Computed values

| Compound | Symmetry | System | Theory | Remark | Elastic Debye temperature [K] |
|---|---|---|---|---|---|
| Cs₂Na₂TeS | P4mm | 1 + 1 superlattice | PET-MAD-S 1.6 (machine-learned potential) | - | 167.0 |
| CuAu-ordered GaSb₀.₅As₀.₅ | - | 1 + 1 superlattice | PBEsol | doubtful | 272.8 |
| WMoP₂SbAs | Cm | 1 + 1 superlattice | MACE-MPA-0 (machine-learned potential) | - | 369.3 |
| Cd₃ZnS₂TeSe | Pm | 1 + 1 superlattice | PET-MAD-S 1.6 (machine-learned potential) | - | 203.6 |
| Si₃GeSn₂ | Cm | - | GFN1-xTB (tight binding) | - | 284.2 |
| YAl₂SiGe | P3m1 | 1 + 1 superlattice | PET-OMat-S (machine-learned potential) | - | 387.5 |
| In₂AlGaO₆ | R3 | 1 + 1 superlattice | PBE | - | 526.5 |
| Al2SbAs | P-4m2 | 1 + 1 superlattice | MS2 | - | 342.6 |
| ZrWSn₂Se₈ | C2/m | - | PET-OMat-S (machine-learned potential) | - | 189.3 |
| Bi₂ScFeO₆ | R3 | 1 + 1 superlattice | SevenNet-l3i5 (machine-learned potential) | - | 343.0 |
| In₃PAs₂ | Imm2 | - | PBEsol | doubtful | 249.6 |
| HfZrCN | P3m1 | 1 + 1 superlattice | MACE-MPA-0 (machine-learned potential) | - | 526.8 |